DFT results

crystal	theory	remark	result
Pd on Mo's site in free-standing monolayer 2H-MoS2	dielectric-dependent range-separated hybrid r2SCAN	-	equilibrium charge state at midgap 0.00 e; largest stable q (signed) 1 e; lower end of the range of stable charges -1 e
Hf on Se's site in free-standing monolayer 2H-WSe2	dielectric-dependent range-separated hybrid r2SCAN	-	equilibrium charge state at midgap 0.00 e; largest stable q (signed) 1 e; lower end of the range of stable charges 0.00 e
W-vacancy defect in a free-standing WS₂ monolayer (2H, tensile strain εxx = εyy = 4%)	rev-vdW-DF2	-	equilibrium charge state at midgap 0.00 e
O on N's site beside a vacancy of N in free-standing monolayer h-BN	HSE06	a charge is only barely stable	equilibrium charge state at midgap 0.00 e; largest stable q (signed) 2 e; lower end of the range of stable charges -1 e
rhodium atom replacing molybdenum in a free-standing 2H-MoSe₂ monolayer	rev-vdW-DF2	-	equilibrium charge state at midgap 0.00 e